| crystal | symmetry | method | density of states within about 0.4 eV of the Fermi level [states/eV per atom] |
|---|---|---|---|
| tetragonal tungsten silicide | I4/mmm | PBEsol | 0.122 |